DFT results

Pb₃C₂Ge (P3m1) by PW91 (remark: doubtful: the k-mesh, or the interpolation on it, may be too coarse) => electronic density of states near the Fermi level (within about 0.2 eV) 0.227 states/eV per atom
SbVAs₂Cl₂ (P3m1), on the lattice of SbNbAs2Cl2 by LDA => electronic density of states near the Fermi level (within about 0.2 eV) 0.714 states/eV per atom, spin polarisation of the electronic states near the Fermi level 1.05 %, maximum local spin moment 0.329 Bohr magnetons